First-principles data

Q: What does HSE06 on r²SCAN geometries give for interstitial Al in amorphous ZnSnO3 (charge +3, mean over cells) (remark: not checked against measurements; a learned potential made the glass)?
A: The barrier to migrate 10 Å from its lowest site is 2.64 eV.

Q: What does r²SCAN+rVV10 give for the band of the O-H stretch of OH bonded to Si (2 modes per cell) at the reacting site before the step O-H* + GaMe3 → O-GaMe2* + CH4 on hydroxylated (101) face of α-cristobalite SiO2 with 4.9 OH nm⁻² present as single silanols (1.6 nm² cell) (remark: such values missed their lab check in r2SCAN+rVV10)?
A: The harmonic wavenumber (intensity-weighted mean) is 3773 cm-1, the anharmonic wavenumber (Morse estimate) is 3582 cm-1 and the harmonic wavenumber with D in place of H is 2747 cm-1.